Calculated properties

Calculations on the (10-10) surface of Sc3RhPd2Ga3 (space group P-62m) (6.3 Å film) with PBEsol yield a computed electronic band gap of 0.0 eV. Calculations on the (100) surface of NbNiGe (space group Pnma) (12.5 Å film) with PBEsol yield a computed electronic band gap of 0.0 eV. With HSE06+D3, we obtain for monoclinic YInSe3 (space group Cm) a computed electronic band gap of 1.4 eV. Calculations on the (110) surface of Fe5Pt4Pd (space group P2/m) (6.9 Å film) with HSE12s yield a computed electronic band gap of 0.0 eV.